CH3N(CH3)CH2CHCH2 adsorbed on Ni/Si-terminated NiSi(111)
functional: r²SCAN+rVV10//rev-vdW-DF2
remark: the same calculation in rev-vdW-DF2 missed its lab check
binding energy to the surface (negative if bound): -2.73 eV
formation energy E_f with respect to gaseous CH4, NH3 and H2: 3.27 eV

alpha-GaN, K(Ga), total spin moment of 1 μB in the +1 charge state and 2 μB in the 0 charge state
functional: DD-r²SCAN
remark: the spin is unsure; may be a broken-symmetry spin state; other motions may carry the capture; such barriers missed their lab check, and real ones can be far lower
E_b (Marcus), electron capture, q = +1: 1.50 eV

reaction NH3* → NH2* + H* on Ru(0001) precovered with 1.3 chd per nm², 1.59 nm² cell, chd: 1,3-cyclohexadiene
functional: harmonic transition-state theory on optB88-vdW//rev-vdW-DF2
remark: the same calculation in rev-vdW-DF2 missed its lab check on clean surfaces' barriers; the search may have missed a lower arrangement of the layer
log10(k_f/s⁻¹) at 200 °C: 2.4
log10(k_f/s⁻¹) at 300 °C: 4.2
log10(k_f/s⁻¹) at 400 °C: 5.5
log10 of the reverse reaction rate per site in s⁻¹ at unit coverages and 300 °C: 2.3

amorphous In-Ga-Zn oxide (In:Ga:Zn = 3:1:1), O atom (bonded to 1 Ga and 2 Zn; 2.73 Å from the defect) at an O vacancy holding one H (charge +1; as H on metal; the missing O was bonded to 1 In and 3 Zn; nearest metals In at 2.0 Å, Zn at 2.1 Å, Zn at 2.2 Å, Zn at 2.7 Å and Zn at 3.2 Å)
functional: r²SCAN
remark: not checked against measurements; a learned potential made the glass; without the cell's charged background, about 0.2 eV higher per unit of positive charge; with the core hole its sign may differ
ΔE_B(O 1s, initial state) with respect to the pristine-film O average: -0.03 eV
initial-state O 1s core-level binding energy shift relative to the same atom in the defect-free structure: 0.19 eV

4H-SiC (P63mc) with Al on 2.78% of the C sites (1.3×10²¹ cm⁻³), periodic array of neutral dopants, site beside 4 Si (quasi-cubic), at the undoped r2SCAN lattice, site symmetry 3m, no spin-orbit coupling
functional: LAK on r²SCAN geometries
remark: not checked against measurements; another form is close in energy, and other methods may prefer it
magnetic moment per impurity atom: 1 μB
spin magnetic moment at the Al site: 0.15 μB
mag. moment on the atoms bonded to Al: 0.21 μB

wurtzite ZnO (space group P63mc), Nb on Zn's site, charge +3, no free-carrier scattering, 1e20 defects/cm³, averaged over directions
functional: r²SCAN + T-matrix and Boltzmann transport
remark: this method missed its lab check on dopants that give free carriers; the defect's scattering is probably a little low; the change in the bonds probably reaches beyond the atoms calculated
lattice thermal conductivity at 300 K with defect scattering from force-constant changes only: 23.9 W/m-K

second transition state in the aqueous oxidation of the Si-Si bond of Si(SiH3)2(OH)-SiH3 (a cluster model of silicon) by HO2⁻, 6 further explicit waters, etchant at 1 mol/L, multistep oxidation; at this point: Si-O forms, Si-Si breaks, O-O breaks and H transfer
functional: B3LYP-D4/C-PCM
Si–Si distance to the leaving group: 2.503 Å
magnitude of the unstable-mode frequency: 168 1/cm

gaseous AlHEt⁺, singlet, cation of: ethylhydridoaluminium
functional: ωB97X-D3(BJ)
Al–H distance (center to ligand): 1.554 Å
Al–C distance (center to ligand): 1.912 Å
C–Al–H angle: 178 degrees

SiMe3(NMe2) adsorbed on Si(100)-(2×1), with one OH and one H on each dimer, and every OH on the same side of the row, coverage 0.85 per nm², intact
functional: RPBE-D3//r²SCAN+rVV10
remark: not checked against measurements
ΔE_ads (negative means binding): -0.77 eV

amorphous Al2O3 with 7.2 OH per 100 Å² of surface, reaction [C4H9O3P]H* + MoOCl4 → [C4H9O3P]MoOCl3* + HCl at a full inhibitor layer of butylphosphonic acid (bound by BuPO3H2 + OH* → PC4H10O3* + H2O; 5.4 per nm²), less one molecule per cell,, 1.11 nm² supercell
functional: HSE06-D3(BJ)//r²SCAN+rVV10
remark: not checked against measurements; a chelated product may be lower; one patch of a glass that a learned potential made; the reference layer relaxed to a lower form; the slab has a lower form
reaction energy from the separated reactants to the adsorbed products: -0.57 eV
ΔE_r for non-interacting reactants going to non-interacting products: -0.38 eV

cubic CdTe (space group F-43m, #216), beryllium replacing cadmium at the intrinsic stacking fault on the (111) plane, charge state 0
functional: r²SCAN
beryllium Bader net charge at the nearest site to the fault plane: 1.56 e
nearest-neighbor distance of Be on the site nearest the fault plane: 2.522 Å
Bader charge on Be in the bulk-like region far from the fault: 1.56 e
nearest-neighbor distance of Be far from the fault: 2.52 Å
relaxation volume at a bulk-like site far from the fault plane: -30.4 Å³

cubic AlNi (space group Pm-3m, #221), [1-10]-oriented step edge on the (110) face, unreconstructed monolayer-high step on vicinal (5 5 -1) with 14.3 Å wide terraces, edge termination favored by PBEsol at the midpoint of the chemical potential range, 7-fold Al as its least coordinated atom, 0.5 extra Al atoms per step repeat over bulk plus terraces, average for 10-fold coordinated Ni with a 2.98 Å bond cutoff
functional: GGA-PBEsol
outward displacement from the bulk position normal to the vicinal surface: -0.11 Å
mean bond strain with respect to the bulk crystal: -1.4 %
occupied d-band center relative to the Fermi level: -1.97 eV